Computed values

Task: estimate the r2SCAN with semicore states result for a Ga atom (bonded to 4 O at 1.83 to 1.88 Å) in amorphous phase of In-Ga-Zn-O with 1:1:2 cation stoichiometry (undefected host, quenched structure no. 3) (remark: such values missed their lab check; a learned potential made the glass).
Answer: ⁷¹Ga quadrupolar coupling constant C_Q 10.5 MHz

Task: estimate the r²SCAN result for a Ga atom (with a share of the trapped electrons; neighbours O at 1.80, 1.81 and 1.83 Å; nearest metal Zn at 3.08 Å; 2.48 Å from the defect) at an O vacancy (charge 0; the missing O was bonded to 1 Ga and 3 Zn; nearest metals Zn at 1.4 Å, Zn at 1.6 Å, Zn at 2.0 Å, Ga at 2.5 Å and Zn at 2.9 Å) in amorphous In-Ga-Zn oxide (In:Ga:Zn = 1:3:6) (remark: such values missed their lab check; a learned potential made the glass).
Answer: ⁷¹Ga quadrupolar coupling constant C_Q 55.9 MHz and ηQ 0.26